With DFT (r2SCAN), we obtain for Li5Pt2Si in P-4m2 a reflectivity (450 nm) of 47 %, a reflectivity (550 nm) of 61 %, a reflectivity (633 nm) of 71 % and a reflectivity (650 nm) of 72 %.
Calculations on Pt3PdSr2As4 in #115 with DFT (r2SCAN) yield a reflectivity (450 nm) of 31 %, a reflectivity (550 nm) of 47 %, a reflectivity (633 nm) of 58 % and a reflectivity (650 nm) of 61 %.
With DFT (r2SCAN), we obtain for Al3IrZr2 in #194 a reflectivity (450 nm) of 46 %, a reflectivity (550 nm) of 51 %, a reflectivity (633 nm) of 53 % and a reflectivity (650 nm) of 54 %.
Calculations on Mg7Ga5 in C2/m with DFT (r2SCAN) yield a reflectivity (450 nm) of 86 %, a reflectivity (550 nm) of 86 %, a reflectivity (633 nm) of 86 % and a reflectivity (650 nm) of 86 %.
Calculations on Pd5B in Cm with DFT (r2SCAN) yield a reflectivity (450 nm) of 58 %, a reflectivity (550 nm) of 62 %, a reflectivity (633 nm) of 65 % and a reflectivity (650 nm) of 66 %.
Calculations on AlAu4Y2 in #166 with DFT (r2SCAN) yield a reflectivity (450 nm) of 44 %, a reflectivity (550 nm) of 50 %, a reflectivity (633 nm) of 53 % and a reflectivity (650 nm) of 54 %.
Calculations on RuMn2Nb3 in #123 with DFT (r2SCAN) yield a reflectivity (450 nm) of 60 %, a reflectivity (550 nm) of 62 %, a reflectivity (633 nm) of 61 % and a reflectivity (650 nm) of 60 %.
Calculations on PdMg11La in #12 with DFT (r2SCAN) yield a reflectivity (450 nm) of 67 %, a reflectivity (550 nm) of 72 %, a reflectivity (633 nm) of 75 % and a reflectivity (650 nm) of 75 %.